Simulation summary

optB88-vdW//r2SCAN+rVV10 run on amorphous SiO₂ surface bearing 4.1 OH groups per nm², H2O adsorbed on a full inhibitor layer of butylphosphonic acid (bound by BuPO3H2 + OH* → PC4H10O3* + H2O; 3.4 per nm²), 1.45 nm² cell (remark: r2SCAN+rVV10 missed its lab check on layers' densities and losses; one patch of a glass that a learned potential made; the slab has a lower form) finished: adsorption energy for molecular (undissociated) adsorption, negative if favourable = -0.92 eV